Computed values

crystal, space group, theory, result
CsCuPTe2Se, P21/c, HSE, calculated band gap 1.80 eV
tetragonal CuN₃, I4₁/amd, "r2SCAN+rVV10 with the gap of HSE06, with independent particles", highest principal long-wave refractive index 3.24; energy of the single oscillator that stands for its dispersion 4.5 eV